Compound & Symmetry & System & Method & Remark & Ordinary Hall effect (OHE) coefficient in a weak a-axis magnetic field at 295 K (negative for electrons) [×10⁻¹⁰ m³/C] & low-field ordinary Hall coeff. (295 K, B ∥ c, n-type negative) [×10⁻¹⁰ m³/C] & Ordinary R$_{H}$ at 295 K (low-field limit, directional average, negative if electron-like) [×10⁻¹⁰ m³/C] \\
\hline
YNi$_{2}$B$_{2}$C & I4/mmm & r2SCAN structure & r2SCAN + Boltzmann transport with a constant mean free path & this method missed its lab check & -2.66 & -2.15 & -2.49 \\